{"compound": "LiPt3Sr2As4", "space_group": "P-4m2", "method": "r2SCAN", "mass per unit volume [g/cm³]": 8.839, "average nearest-neighbor distance ⟨dNN⟩ [Å]": 2.702, "a-axis length [Å]": 4.443, "lattice parameter c [Å]": 10.15, "first-shell ⟨d⟩ at the As site [Å]": 2.560}
{"compound": "SnPb4SeTe4", "space_group": "I4/mmm", "method": "r2SCAN", "mass per unit volume [g/cm³]": 7.615, "average nearest-neighbor distance ⟨dNN⟩ [Å]": 3.156, "a-axis length [Å]": 4.565, "lattice parameter c [Å]": 32.16, "mean bond length between the Sn site and its 6 nearest neighbours [Å]": 3.203}
{"compound": "PbAs", "space_group": "C2/m", "method": "r²SCAN+rVV10", "mass per unit volume [g/cm³]": 7.815, "average nearest-neighbor distance ⟨dNN⟩ [Å]": 2.622, "a-axis length [Å]": 16.55, "lattice constant b [Å]": 4.303, "lattice parameter c [Å]": 10.23, "β (conventional cell) [deg]": 98.97}
{"compound": "CuGe4Se3Te2", "space_group": "I4mm", "method": "r2SCAN", "mass per unit volume [g/cm³]": 6.048, "average nearest-neighbor distance ⟨dNN⟩ [Å]": 2.604, "a-axis length [Å]": 3.996, "lattice parameter c [Å]": 29.09, "mean bond length between the Cu site and its 6 nearest neighbours [Å]": 2.799}
{"compound": "ZnPtHfMg", "space_group": "P-42m", "method": "r2SCAN", "mass per unit volume [g/cm³]": 11.32, "average nearest-neighbor distance ⟨dNN⟩ [Å]": 2.792, "a-axis length [Å]": 6.486, "lattice parameter c [Å]": 6.461}
{"compound": "Pt2La3Ge2", "space_group": "Immm", "method": "r2SCAN", "mass per unit volume [g/cm³]": 8.869, "average nearest-neighbor distance ⟨dNN⟩ [Å]": 2.800, "a-axis length [Å]": 4.342, "lattice constant b [Å]": 4.410, "lattice parameter c [Å]": 18.62, "mean bond length between the Pt site and its 3 nearest neighbours [Å]": 2.600}
{"compound": "C36H30Te6", "space_group": "P-1", "method": "HSE06+D3", "mass per unit volume [g/cm³]": 2.253, "average nearest-neighbor distance ⟨dNN⟩ [Å]": 1.239, "a-axis length [Å]": 5.594, "lattice constant b [Å]": 8.573, "lattice parameter c [Å]": 19.57, "mean bond length between the Te site and its 2 nearest neighbours [Å]": 2.123}
{"compound": "Zn3Mn2Zr", "space_group": "P4/mmm", "method": "PBEsol", "remark": "not the ground state", "mass per unit volume [g/cm³]": 7.586, "average nearest-neighbor distance ⟨dNN⟩ [Å]": 2.615, "a-axis length [Å]": 3.038, "mean bond length between the Mn site and its 14 nearest neighbours [Å]": 2.774}
{"compound": "Ta2MoSe4", "space_group": "C2/m", "method": "r2SCAN", "mass per unit volume [g/cm³]": 9.502, "average nearest-neighbor distance ⟨dNN⟩ [Å]": 2.578, "a-axis length [Å]": 13.88, "lattice constant b [Å]": 3.375, "lattice parameter c [Å]": 6.361, "β (conventional cell) [deg]": 114.8}
{"compound": "Ti5Ge2Si3", "space_group": "P2/m", "method": "PBEsol", "mass per unit volume [g/cm³]": 5.347, "average nearest-neighbor distance ⟨dNN⟩ [Å]": 2.691, "a-axis length [Å]": 6.714, "lattice constant b [Å]": 2.766, "lattice parameter c [Å]": 8.089, "β (conventional cell) [deg]": 104.2}
{"compound": "CaMoO3", "space_group": "I4/mcm", "experimental value": "CaMoO3 (perovskite type, Pnma): density 5.171 g/cm³ (X-ray cell volume)", "method": "PBEsol", "mass per unit volume [g/cm³]": 5.215, "average nearest-neighbor distance ⟨dNN⟩ [Å]": 2.073, "a-axis length [Å]": 5.453, "lattice parameter c [Å]": 7.882, "mean bond length between the Ca site and its 12 nearest neighbours [Å]": 2.759}
{"compound": "MoCaO4", "space_group": "P4/nbm", "experimental value": "MoCaO4 (powellite, I41/a): density 4.23 g/cm³ (specific gravity of mineral)", "method": "HSE06", "mass per unit volume [g/cm³]": 4.258, "average nearest-neighbor distance ⟨dNN⟩ [Å]": 1.888, "a-axis length [Å]": 5.620, "lattice parameter c [Å]": 4.940, "mean bond length between the Ca site and its 6 nearest neighbours [Å]": 2.476}
{"compound": "Co5Mo", "space_group": "Cmmm", "method": "r2SCAN", "mass per unit volume [g/cm³]": 9.525, "average nearest-neighbor distance ⟨dNN⟩ [Å]": 2.466, "a-axis length [Å]": 3.522, "lattice constant b [Å]": 10.94, "lattice parameter c [Å]": 3.535, "mean bond length between the Co site and its 12 nearest neighbours [Å]": 2.518}
{"compound": "Hf2TaSSe5", "space_group": "Cm", "method": "r²SCAN+D3(BJ)", "mass per unit volume [g/cm³]": 7.587, "average nearest-neighbor distance ⟨dNN⟩ [Å]": 2.581, "a-axis length [Å]": 13.88, "lattice constant b [Å]": 3.625, "lattice parameter c [Å]": 8.801, "β (conventional cell) [deg]": 107.4}
{"compound": "Ru2CeKO6", "space_group": "P4/mmm", "method": "PBEsol", "mass per unit volume [g/cm³]": 6.729, "average nearest-neighbor distance ⟨dNN⟩ [Å]": 2.086, "a-axis length [Å]": 3.924, "lattice parameter c [Å]": 7.648, "mean bond length between the Ce site and its 12 nearest neighbours [Å]": 2.619}
{"compound": "CrSr2F6", "space_group": "Cmce", "method": "PBEsol", "mass per unit volume [g/cm³]": 4.181, "average nearest-neighbor distance ⟨dNN⟩ [Å]": 2.176, "a-axis length [Å]": 16.57, "lattice constant b [Å]": 5.722, "lattice parameter c [Å]": 5.717, "mean bond length between the Cr site and its 4 nearest neighbours [Å]": 1.950}
{"compound": "BaKP", "space_group": "F-43m", "system": "(110)-plane biaxial strain: -1.2%", "method": "HSE06", "mass per unit volume [g/cm³]": 3.145, "average nearest-neighbor distance ⟨dNN⟩ [Å]": 3.271, "shortest Ba–neighbor distance in the first coordination shell [Å]": 3.269, "distance from barium to the furthest atom in its first coordination sphere [Å]": 3.309, "out-of-plane strain normal to (110) [%]": 1.025}
{"compound": "IrLiGe2O6", "space_group": "R3", "method": "r2SCAN", "mass per unit volume [g/cm³]": 7.611, "average nearest-neighbor distance ⟨dNN⟩ [Å]": 1.889, "a-axis length [Å]": 5.022, "lattice parameter c [Å]": 13.20, "mean bond length between the Ge site and its 6 nearest neighbours [Å]": 1.941}
{"compound": "NiPt4CrP", "space_group": "P4/mmm", "method": "PBEsol", "mass per unit volume [g/cm³]": 15.50, "average nearest-neighbor distance ⟨dNN⟩ [Å]": 2.496, "a-axis length [Å]": 3.864, "lattice parameter c [Å]": 6.615, "mean bond length between the Ni site and its 12 nearest neighbours [Å]": 2.688}
{"compound": "LiZrCoPb", "space_group": "P42/mmc", "method": "r2SCAN", "mass per unit volume [g/cm³]": 9.114, "average nearest-neighbor distance ⟨dNN⟩ [Å]": 2.783}
{"compound": "CoCe2Ge", "space_group": "P21/m", "method": "PBEsol", "mass per unit volume [g/cm³]": 8.347, "average nearest-neighbor distance ⟨dNN⟩ [Å]": 2.581, "a-axis length [Å]": 5.911, "lattice constant b [Å]": 3.774, "lattice parameter c [Å]": 7.811, "β (conventional cell) [deg]": 109.9}
{"compound": "Mn3Si4", "space_group": "I4/mmm", "system": "spins alternating (110) planes", "method": "PBEsol", "mass per unit volume [g/cm³]": 6.057, "average nearest-neighbor distance ⟨dNN⟩ [Å]": 2.362}
{"compound": "K4Na2PBi", "space_group": "P-6m2", "method": "PBEsol", "mass per unit volume [g/cm³]": 2.690, "average nearest-neighbor distance ⟨dNN⟩ [Å]": 3.254, "a-axis length [Å]": 5.447, "lattice parameter c [Å]": 10.62, "mean bond length between the P site and its 11 nearest neighbours [Å]": 3.418}
{"compound": "CaCoGe", "space_group": "C2/m", "system": "at 6 GPa", "method": "r2SCAN", "mass per unit volume [g/cm³]": 5.268, "average nearest-neighbor distance ⟨dNN⟩ [Å]": 2.381, "shortest interatomic distance involving Co [Å]": 2.266}
{"compound": "InTlF6", "space_group": "R-3", "method": "HSE06", "mass per unit volume [g/cm³]": 5.397, "average nearest-neighbor distance ⟨dNN⟩ [Å]": 2.092, "a-axis length [Å]": 5.593, "lattice parameter c [Å]": 14.76, "mean bond length between the Tl site and its 6 nearest neighbours [Å]": 2.160}
{"compound": "ordered LiLuPdSn0.5Si0.5", "space_group": "R3m", "method": "r2SCAN", "mass per unit volume [g/cm³]": 8.822, "average nearest-neighbor distance ⟨dNN⟩ [Å]": 2.731, "a-axis length [Å]": 4.584, "lattice parameter c [Å]": 22.45, "mean bond length between the Sn site and its 8 nearest neighbours [Å]": 2.838}
{"compound": "ordered AlP0.4As0.2Sb0.4", "space_group": "I-4m2", "method": "r2SCAN", "mass per unit volume [g/cm³]": 3.521, "average nearest-neighbor distance ⟨dNN⟩ [Å]": 2.486, "a-axis length [Å]": 4.099, "lattice parameter c [Å]": 28.93, "mean bond length between the Al site and its 4 nearest neighbours [Å]": 2.512}
{"compound": "CuAg2AsSe4", "space_group": "Ama2", "method": "PBEsol", "mass per unit volume [g/cm³]": 5.988, "average nearest-neighbor distance ⟨dNN⟩ [Å]": 2.416, "a-axis length [Å]": 9.116, "lattice constant b [Å]": 8.188, "lattice parameter c [Å]": 9.957}
{"compound": "LaPb3Se4", "space_group": "Cmmm", "method": "r2SCAN", "mass per unit volume [g/cm³]": 7.469, "average nearest-neighbor distance ⟨dNN⟩ [Å]": 3.069, "a-axis length [Å]": 8.331, "lattice constant b [Å]": 12.34, "lattice parameter c [Å]": 4.656, "mean bond length between the Pb site and its 6 nearest neighbours [Å]": 3.126}
{"compound": "ordered LiNbSe0.5S2.5", "space_group": "Cm", "method": "r2SCAN", "mass per unit volume [g/cm³]": 4.140, "average nearest-neighbor distance ⟨dNN⟩ [Å]": 2.476, "a-axis length [Å]": 12.91, "lattice constant b [Å]": 3.423, "lattice parameter c [Å]": 7.969, "β (conventional cell) [deg]": 90.89}
{"compound": "C24H12Cl6", "space_group": "P-1", "method": "rVV10", "mass per unit volume [g/cm³]": 1.611, "average nearest-neighbor distance ⟨dNN⟩ [Å]": 1.282, "a-axis length [Å]": 10.09, "lattice constant b [Å]": 10.47, "lattice parameter c [Å]": 10.91, "first-shell ⟨d⟩ at the Cl site [Å]": 1.822}
{"compound": "CuAu-ordered InAgSe2", "experimental value": "InAgSe2 (chalcopyrite, I-42d): density 5.81 g/cm³ (X-ray)", "method": "r2SCAN", "mass per unit volume [g/cm³]": 5.642, "average nearest-neighbor distance ⟨dNN⟩ [Å]": 2.625}